At the transition-state theory on PBE0-D3(BJ) level, the gas-phase reaction Al(nPr)Cl2 → AlHCl2 + propene (remark: not checked against measurements; the saddle lies below the separated products) shows a log10 of the high-pressure rate constant in s⁻¹ (200 °C) of -2.1, a log10 of the high-pressure rate constant in s⁻¹ (300 °C) of 0.5 and a log10 of the high-pressure rate constant in s⁻¹ (400 °C) of 2.4.
At the transition-state theory on ωB97M-V//PBE0-D3(BJ) level, the gas-phase reaction GeMe3(OiPr) → GeHMe3 + Me2CO (remark: not checked against measurements) shows a log10 of the high-pressure rate constant in s⁻¹ (200 °C) of -15.0, a log10 of the high-pressure rate constant in s⁻¹ (300 °C) of -10.1 and a log10 of the high-pressure rate constant in s⁻¹ (400 °C) of -6.7.
At the transition-state theory on CCSD(T)//PBE0-D3(BJ) level, the gas-phase reaction SbH2(NHtBu) → SbH + tBuNH2 (remark: not checked against measurements; the products need a change of spin) shows a log10 of the high-pressure rate constant in s⁻¹ (200 °C) of -5.8, a log10 of the high-pressure rate constant in s⁻¹ (300 °C) of -2.5 and a log10 of the high-pressure rate constant in s⁻¹ (400 °C) of -0.2.
According to transition-state theory on CCSD(T)//PBE0-D3(BJ), the gas-phase reaction GaCl2(NHMe) → GaHCl2 + HN=CH2 (remark: not checked against measurements) has a log10 of the high-pressure rate constant in s⁻¹ (200 °C) of -8.1, a log10 of the high-pressure rate constant in s⁻¹ (300 °C) of -4.4 and a log10 of the high-pressure rate constant in s⁻¹ (400 °C) of -1.8.
At the transition-state theory on ωB97M(2)//ωB97M-V level, the gas-phase reaction Ag(OtBu) → Ag(OH) + Me2C=CH2 (remark: not checked against measurements; the program warned about an electronic state) shows a log10 of the high-pressure rate constant in s⁻¹ (200 °C) of -11.4, a log10 of the high-pressure rate constant in s⁻¹ (300 °C) of -7.0 and a log10 of the high-pressure rate constant in s⁻¹ (400 °C) of -3.9.
At the transition-state theory on ωB97M-V//PBE0-D3(BJ) level, the gas-phase reaction AlH2(hmds) → AlH + SiMe3(NHSiMe3) (hmds: bis(trimethylsilyl)amido) (remark: not checked against measurements) shows a log10 of the high-pressure rate constant in s⁻¹ (200 °C) of -19.6, a log10 of the high-pressure rate constant in s⁻¹ (300 °C) of -13.8 and a log10 of the high-pressure rate constant in s⁻¹ (400 °C) of -9.7.
According to transition-state theory on ωB97M-V//PBE0-D3(BJ), the gas-phase reaction Zr(NMe2)3(O2CH) → ZrH(NMe2)3 + CO2 (remark: not checked against measurements; the saddle lies below the separated products) has a log10 of the high-pressure rate constant in s⁻¹ (200 °C) of -7.1, a log10 of the high-pressure rate constant in s⁻¹ (300 °C) of -3.5 and a log10 of the high-pressure rate constant in s⁻¹ (400 °C) of -1.0.
At the transition-state theory on CCSD(T)//PBE0-D3(BJ) level, the gas-phase reaction SnMe3(O2CH) → SnHMe3 + CO2 (remark: not checked against measurements) shows a log10 of the high-pressure rate constant in s⁻¹ (200 °C) of -6.1, a log10 of the high-pressure rate constant in s⁻¹ (300 °C) of -2.7 and a log10 of the high-pressure rate constant in s⁻¹ (400 °C) of -0.3.
At the transition-state theory on PBE0-D3(BJ) level, the gas-phase reaction Sn(OEt)4 → Sn(OH)(OEt)3 + C2H4 (remark: not checked against measurements) shows a log10 of the high-pressure rate constant in s⁻¹ (200 °C) of -13.5, a log10 of the high-pressure rate constant in s⁻¹ (300 °C) of -8.6 and a log10 of the high-pressure rate constant in s⁻¹ (400 °C) of -5.2.
According to transition-state theory on ωB97M-V//PBE0-D3(BJ), the gas-phase reaction Ge(NEtMe)2 → Ge(NHMe)(NEtMe) + C2H4 (remark: not checked against measurements) has a log10 of the high-pressure rate constant in s⁻¹ (200 °C) of -18.1, a log10 of the high-pressure rate constant in s⁻¹ (300 °C) of -12.5 and a log10 of the high-pressure rate constant in s⁻¹ (400 °C) of -8.6.
At the transition-state theory on PBE0-D3(BJ) level, the gas-phase reaction Zr(MeCp)(OtBu)3 → Zr(MeCp)(OH)(OtBu)2 + Me2C=CH2 (remark: not checked against measurements) shows a log10 of the high-pressure rate constant in s⁻¹ (200 °C) of -13.9, a log10 of the high-pressure rate constant in s⁻¹ (300 °C) of -9.2 and a log10 of the high-pressure rate constant in s⁻¹ (400 °C) of -5.8.
At the transition-state theory on ωB97M(2)//ωB97M-V level, the gas-phase reaction BMe2(iBu) → BHMe2 + Me2C=CH2 (remark: not checked against measurements) shows a log10 of the high-pressure rate constant in s⁻¹ (200 °C) of -1.5, a log10 of the high-pressure rate constant in s⁻¹ (300 °C) of 0.9 and a log10 of the high-pressure rate constant in s⁻¹ (400 °C) of 2.6.
According to transition-state theory on CCSD(T)//PBE0-D3(BJ), the gas-phase reaction SiCl3(NHiPr) → SiCl3(NH2) + propene (remark: not checked against measurements) has a log10 of the high-pressure rate constant in s⁻¹ (200 °C) of -20.0, a log10 of the high-pressure rate constant in s⁻¹ (300 °C) of -14.2 and a log10 of the high-pressure rate constant in s⁻¹ (400 °C) of -10.0.
According to transition-state theory on CCSD(T)//PBE0-D3(BJ), the gas-phase reaction InH2(OMe) → InH + MeOH (remark: not checked against measurements) has a log10 of the high-pressure rate constant in s⁻¹ (200 °C) of -6.1, a log10 of the high-pressure rate constant in s⁻¹ (300 °C) of -2.7 and a log10 of the high-pressure rate constant in s⁻¹ (400 °C) of -0.3.
According to transition-state theory on ωB97M-V//PBE0-D3(BJ), the gas-phase reaction Ti(OMe)3(OiPr) → Ti(OH)(OMe)3 + propene (remark: not checked against measurements) has a log10 of the high-pressure rate constant in s⁻¹ (200 °C) of -14.1, a log10 of the high-pressure rate constant in s⁻¹ (300 °C) of -9.3 and a log10 of the high-pressure rate constant in s⁻¹ (400 °C) of -5.9.
According to transition-state theory on ωB97M(2)//ωB97M-V, the gas-phase reaction Zr(iPr)4 → ZrH(iPr)3 + propene (remark: not checked against measurements; the saddle lies below the separated products) has a log10 of the high-pressure rate constant in s⁻¹ (200 °C) of 0.3, a log10 of the high-pressure rate constant in s⁻¹ (300 °C) of 2.4 and a log10 of the high-pressure rate constant in s⁻¹ (400 °C) of 3.9.
At the transition-state theory on CCSD(T)//PBE0-D3(BJ) level, the gas-phase reaction Be(OEt)2 → BeH(OEt) + MeCHO (remark: not checked against measurements; the saddle lies below the separated products) shows a log10 of the high-pressure rate constant in s⁻¹ (200 °C) of -8.2, a log10 of the high-pressure rate constant in s⁻¹ (300 °C) of -4.4 and a log10 of the high-pressure rate constant in s⁻¹ (400 °C) of -1.7.
According to transition-state theory on r2SCAN-D4//PBE0-D3(BJ), the gas-phase reaction BiH2(NEt2) → BiH + HNEt2 (remark: not checked against measurements; the products need a change of spin) has a log10 of the high-pressure rate constant in s⁻¹ (200 °C) of -0.2, a log10 of the high-pressure rate constant in s⁻¹ (300 °C) of 2.2 and a log10 of the high-pressure rate constant in s⁻¹ (400 °C) of 3.8.
According to transition-state theory on PBE0-D3(BJ), the gas-phase reaction SnMe3(NHiPr) → SnMe3(NH2) + propene (remark: not checked against measurements) has a log10 of the high-pressure rate constant in s⁻¹ (200 °C) of -15.2, a log10 of the high-pressure rate constant in s⁻¹ (300 °C) of -10.2 and a log10 of the high-pressure rate constant in s⁻¹ (400 °C) of -6.7.
According to transition-state theory on r2SCAN-D4//PBE0-D3(BJ), the gas-phase reaction SbH2(NMe2) → SbH + HNMe2 (remark: not checked against measurements; the products need a change of spin) has a log10 of the high-pressure rate constant in s⁻¹ (200 °C) of -3.8, a log10 of the high-pressure rate constant in s⁻¹ (300 °C) of -0.8 and a log10 of the high-pressure rate constant in s⁻¹ (400 °C) of 1.2.
According to transition-state theory on PBE0-D3(BJ), the gas-phase reaction SnCl3(NEtMe) → SnHCl3 + MeN=CHMe (remark: not checked against measurements) has a log10 of the high-pressure rate constant in s⁻¹ (200 °C) of -10.5, a log10 of the high-pressure rate constant in s⁻¹ (300 °C) of -6.4 and a log10 of the high-pressure rate constant in s⁻¹ (400 °C) of -3.4.
At the transition-state theory on CCSD(T)//PBE0-D3(BJ) level, the gas-phase reaction SbH2(OEt) → SbH + EtOH (remark: not checked against measurements; the products need a change of spin) shows a log10 of the high-pressure rate constant in s⁻¹ (200 °C) of -7.8, a log10 of the high-pressure rate constant in s⁻¹ (300 °C) of -4.0 and a log10 of the high-pressure rate constant in s⁻¹ (400 °C) of -1.4.
At the transition-state theory on r2SCAN-D4//PBE0-D3(BJ) level, the gas-phase reaction TeHEt → Te + C2H6 (remark: not checked against measurements; the products need a change of spin) shows a log10 of the high-pressure rate constant in s⁻¹ (200 °C) of -4.2, a log10 of the high-pressure rate constant in s⁻¹ (300 °C) of -1.2 and a log10 of the high-pressure rate constant in s⁻¹ (400 °C) of 1.0.
According to transition-state theory on ωB97M-V//PBE0-D3(BJ), the gas-phase reaction MoHBr4 → MoBr3 + HBr (remark: not checked against measurements; unsure, as CCSD(T) disagrees; spin-contaminated; the products need a change of spin) has a log10 of the high-pressure rate constant in s⁻¹ (200 °C) of 4.6, a log10 of the high-pressure rate constant in s⁻¹ (300 °C) of 6.3 and a log10 of the high-pressure rate constant in s⁻¹ (400 °C) of 7.4.
At the transition-state theory on ωB97M(2)//PBE0-D3(BJ) level, the gas-phase reaction Mo(OiPr)6 → MoH(OiPr)5 + Me2CO (remark: not checked against measurements) shows a log10 of the high-pressure rate constant in s⁻¹ (200 °C) of -7.3, a log10 of the high-pressure rate constant in s⁻¹ (300 °C) of -3.7 and a log10 of the high-pressure rate constant in s⁻¹ (400 °C) of -1.2.
According to transition-state theory on CCSD(T)//PBE0-D3(BJ), the gas-phase reaction Ta(tBu)Cl4 → TaHCl4 + Me2C=CH2 (remark: not checked against measurements; the saddle lies below the separated products) has a log10 of the high-pressure rate constant in s⁻¹ (200 °C) of 2.1, a log10 of the high-pressure rate constant in s⁻¹ (300 °C) of 3.9 and a log10 of the high-pressure rate constant in s⁻¹ (400 °C) of 5.2.
At the transition-state theory on r2SCAN-D4//PBE0-D3(BJ) level, the gas-phase reaction GaH2(NEt2) → GaH3 + EtN=CHMe (remark: not checked against measurements; the saddle lies below the separated products) shows a log10 of the high-pressure rate constant in s⁻¹ (200 °C) of -0.8, a log10 of the high-pressure rate constant in s⁻¹ (300 °C) of 1.7 and a log10 of the high-pressure rate constant in s⁻¹ (400 °C) of 3.4.
At the transition-state theory on ωB97M-V//PBE0-D3(BJ) level, the gas-phase reaction Ti(iPr)(NMe2)3 → TiH(NMe2)3 + propene (remark: not checked against measurements) shows a log10 of the high-pressure rate constant in s⁻¹ (200 °C) of -3.9, a log10 of the high-pressure rate constant in s⁻¹ (300 °C) of -1.0 and a log10 of the high-pressure rate constant in s⁻¹ (400 °C) of 1.1.
According to transition-state theory on r2SCAN-D4//PBE0-D3(BJ), the gas-phase reaction Si(NMe2)3(NEt2) → SiH(NMe2)3 + EtN=CHMe (remark: not checked against measurements) has a log10 of the high-pressure rate constant in s⁻¹ (200 °C) of -19.4, a log10 of the high-pressure rate constant in s⁻¹ (300 °C) of -13.8 and a log10 of the high-pressure rate constant in s⁻¹ (400 °C) of -9.8.
At the transition-state theory on ωB97M(2)//PBE0-D3(BJ) level, the gas-phase reaction Si(NEt2)4 → Si(NHEt)(NEt2)3 + C2H4 (remark: not checked against measurements) shows a log10 of the high-pressure rate constant in s⁻¹ (200 °C) of -18.4, a log10 of the high-pressure rate constant in s⁻¹ (300 °C) of -12.7 and a log10 of the high-pressure rate constant in s⁻¹ (400 °C) of -8.8.
At the transition-state theory on r2SCAN-D4//PBE0-D3(BJ) level, the gas-phase reaction V(NHtBu)4 → V(NH2)(NHtBu)3 + Me2C=CH2 (remark: not checked against measurements) shows a log10 of the high-pressure rate constant in s⁻¹ (200 °C) of -16.4, a log10 of the high-pressure rate constant in s⁻¹ (300 °C) of -11.2 and a log10 of the high-pressure rate constant in s⁻¹ (400 °C) of -7.6.
According to transition-state theory on ωB97M-V//PBE0-D3(BJ), the gas-phase reaction CrO2(NMe2)2 → CrO2H(NMe2) + MeN=CH2 (remark: not checked against measurements) has a log10 of the high-pressure rate constant in s⁻¹ (200 °C) of -11.2, a log10 of the high-pressure rate constant in s⁻¹ (300 °C) of -6.9 and a log10 of the high-pressure rate constant in s⁻¹ (400 °C) of -3.9.